{"formula": "monoclinic Sr2Ca4TeSe2S3", "sg": "C2, no. 5", "xc": "r²SCAN+D3(BJ)", "remark": "doubtful: it includes the strain energy of another functional's geometry", "energy of mixing from Sr2Ca4TeSe5 and Sr2Ca4TeS5 in the C2 structure [meV/atom]": 5.663}